First-principles data

Crystal, Space group, System, Method, Remark, ΔE_sub [eV]
IrPd5 intermetallic, P-6m2, "Zn dopant on a Pd site (site 2 of 3), substitution level 1/45", r²SCAN, -, -1.58
Ga2GeO5, Pnnm, "Ta substituting for Ge, 1 in 4", PBEsol, -, -1.55
Cd5Hg2Te7 (cadmium mercury telluride), Cm, "As dopant on a Te site (site 3 of 7), substitution level 1/21", PET-OMAD-S (machine-learned potential), -, 1.07
RuAl2 intermetallic, I4/mmm, "Cd dopant on an Al site, substitution level 1/32", rMS-RPBEl, -, 2.06
MnCo3PtNi3 intermetallic, Pmm2, "Pd dopant on a Pt site, substitution level 1/4", PET-OMat-S (machine-learned potential), -, 0.43
Ca2Pt7GaP3 (calcium platinum gallium phosphide), F222, "S dopant on a P site (4-fold site), substitution level 1/12", MACE-MPA-0 (machine-learned potential), -, 0.32
SrLaAs2O8, I-4, "Sn dopant on an As site (site 1 of 2), substitution level 1/4", PET-MAD-S 1.6 (machine-learned potential), -, 2.55
kyanite (Al2SiO5), -, "Ir dopant on an Al site (site 1 of 4), substitution level 1/8", LAK, doubtful: it includes the strain energy of another functional's geometry, 7.57
Ca3Zn2Ga9 intermetallic, C2/m, "Ba dopant on a Ca site (12-fold site), substitution level 1/6", PBEsol, -, 0.30
GaAlNP, Cm, "S dopant on a P site (site 2 of 3), substitution level 1/9", r2SCAN+D3(BJ)-ATM, -, -0.41
cubic cesium potassium antimonide, -, "Se dopant on a Sb site, substitution level 1/8", SevenNet-l3i5 (machine-learned potential), -, -1.12
MgZn3SSe3, Cm, "Sb dopant on a Mg site, substitution level 1/4", AM05, doubtful: it includes the strain energy of another functional's geometry, 3.86
CrSnO2 (chromium tin oxide), P6_3/mmc, "Pb dopant on a Sn site, substitution level 1/8", PBEsol, -, 0.46
cesium zirconate, Cmcm, "Ti dopant on a Zr site, substitution level 1/6", PET-OMat-S+D3(BJ) (machine-learned potential), -, 0.65
LiAlO2, I41/amd, "Zn substituting for Al, 1 in 10", vdW-DF-cx, doubtful: it includes the strain energy of another functional's geometry, 5.79
HfZrNi2Ge4, P4mm, "Pt substituting for Ni, 1 in 8", PBEsol, -, -0.08